First-principles data

According to SevenNet-l3i5 (machine-learned potential), triclinic ordered Ba0.5Sr0.25Ca0.25Se0.75S0.25 (P1) has a volume of 32 Å³ per atom.
At the HSE12s level, tetragonal Ga4Cu2VZr (P4mm) (-3% uniaxial strain along [100]) shows a calculated band gap of 0.0 eV.